Calculated properties

BaSrTi2O6 (space group P4/mmm), +6.75% shear strain between [110] and [001] by GW (G₀W₀@PBEsol) => calculated band gap 2.98 eV [measured: Ba0.5Sr0.5TiO3 (alloy, Pm-3m): optical gap = 3.05 eV (film, spin-coated at 5500 rpm on Si, annealed at 850 C, Tauc plot from reflectance)]